DFT results

- Sr3Al4Sn2 (P-62m): DFT-r2SCAN Al–Al nearest-neighbor distance 2.89 Å, shortest Al–Sn bond length 3.03 Å, shortest Sr–Al bond length 3.16 Å
- Ba2MgSnTe5 (Cmc21): DFT-HSE06 theoretical Eg^dir 0.41 eV, theoretical energy gap including spin-orbit interaction 0.19 eV, theoretical lowest direct energy gap with spin–orbit effects 0.20 eV
- CaSc₂Cu₉ (#166): DFT-r2SCAN ε2^inter(0.5 eV) 133, ε2^inter(0.75 eV) 61, ε2^inter(1 eV) 39, ε2^inter(1.25 eV) 24, ε2^inter(1.5 eV) 18, ε2^inter(2 eV) 12
- KZnRuCl₆ (#149): r2SCAN+rVV10 electron effective mass m* 21.00 m_0
- Cu₃AuIn (#74): DFT-r2SCAN σ_abs/V for a small spherical nanoparticle in water at λ = 400–700 nm 24 μm²/μm³, σ_abs/V for a small spherical nanoparticle in water at λ = 700–1350 nm 2.6 μm²/μm³
- Mg₃RhAu₂In₃ (#189): DFT-r2SCAN occupation n_5p per In atom 2.7, band center ε_5p − EF of occupied In states -3.26 eV
- C₆H₅IN₂O₂ (#2): r2SCAN+rVV10 theoretical Eg^dir 2.01 eV, theoretical energy gap including spin-orbit interaction 1.92 eV
- SrGaSn (P-6m2): DFT-r2SCAN optical dielectric constant (real part, 633 nm) 9.7, imaginary permittivity ε″ at 633 nm 11
- TiMnFe₄ (#216): DFT-r2SCAN spontaneous magnetization 1.71 T, spin polarization ratio at the Fermi level 69 %
- Y₂ScRu₅B₂ (#127): DFT-r2SCAN EFG Vzz (Y) 9.97 ×10²¹ V/m², quadrupole asymmetry parameter for yttrium 0.27, EFG Vzz (Sc) -2.59 ×10²¹ V/m², quadrupole asymmetry parameter for scandium 0.00, magnitude of the Sc quadrupole coupling constant 13.8 MHz, maximum scandium nuclear quadrupole resonance (NQR) frequency 2.95 MHz
- KAuH (#12): DFT-r2SCAN EFG Vzz (K) 1.91 ×10²¹ V/m², quadrupole asymmetry parameter for potassium 0.02, magnitude of the K quadrupole coupling constant 2.79 MHz, maximum potassium nuclear quadrupole resonance (NQR) frequency 1.40 MHz, EFG Vzz (H) 0.93 ×10²¹ V/m², quadrupole asymmetry parameter for hydrogen 0.01
- L10 MnGa (P4/mmm): DFT-r2SCAN unscreened intraband plasma energy 3.72 eV, lowest principal unscreened plasma frequency 3.20 eV, lowest bulk plasmon energy 16.27 eV, solar absorptivity of the opaque material 45 %, VLT (10 nm film) 27 %, width of the hyperbolic region 0.00 eV
- Ce₄Pd₁₀In₂₁ (#12): DFT-r2SCAN spontaneous magnetization 0.033 T, spin polarization ratio at the Fermi level 5 %
- Zr₆Pd₅Cu (#2): DFT-r2SCAN average Bader charge of Zr 1.43 e, average Bader charge of Pd -1.51 e, average Bader charge of Cu -1.00 e
- Nb₂V₅W₂ (#2): DFT-r2SCAN V–V nearest-neighbor distance 2.51 Å, shortest V–W bond length 2.60 Å, shortest Nb–V bond length 2.67 Å
- K3NpBr6 (P21/c): r2SCAN+rVV10 shifted to the HSE06 gap static refractive index n(0) 1.67, electronic contribution to the dielectric constant 2.80, n at 589 nm 1.70, birefringence in the long-wavelength limit 0.019, double refraction for 589 nm light 0.023, Abbe value 39
- La2Ga2Al (C2/m): DFT-r2SCAN (ρλ)_max (worst transport axis) 69.1 ×10⁻¹⁶ Ω m²
- BaSr₃Cl₈ (#139): r2SCAN+rVV10 volume 29.0 A^3/atom
- Hf₂Al₃Ge₃ (#115): DFT-r2SCAN elastic constant C11 210 GPa, elastic constant C12 102 GPa, elastic constant C13 54.5 GPa, elastic constant C33 183 GPa, elastic constant C44 14.0 GPa, elastic constant C66 89.7 GPa
- Sr₃Sb₂ (#62): r2SCAN+rVV10 average Bader charge of Sr 1.37 e, average Bader charge of Sb -2.06 e
- Sc3Bi2Sb (Immm): r2SCAN+rVV10 optical dielectric constant (real part, 633 nm) 8.8, imaginary permittivity ε″ at 633 nm 17
- Ti₂Fe₃Al (#123): DFT-r2SCAN optical dielectric constant (real part, 633 nm) 16, imaginary permittivity ε″ at 633 nm 27
- KCu₂VSe₄ (#40): DFT-HSE06 theoretical Eg^dir 1.79 eV, theoretical energy gap including spin-orbit interaction 1.75 eV
- C₂H₈NBr (#11): r2SCAN+rVV10 shifted to the HSE06 gap refractive index (589 nm, 44° from c) 1.64, refractive index at 589 nm for light polarized at 46° to a 1.67, refractive index at 589 nm for light polarized along b 1.70